Computed values

Crystal & Case & Method & Remark & Shortest adsorbate-to-substrate C–Co bond distance [Å] & Shortest adsorbate-to-substrate C–Al bond distance [Å] & Longest C-C bond length in the adsorbate [Å] & r(C–H) within the adsorbate [Å] \\
\hline
CHCCHCC adsorbate on the CoAl(110) slab with mixed Al–Co termination and a pre-existing O adlayer of 6.6 atoms/nm² & surface cell area 0.91 nm² & rev-vdW-DF2 & the layer rearranges into a higher form than its reference, and a lower one may exist & 1.86 & 2.04 & 1.41 & 1.10 \\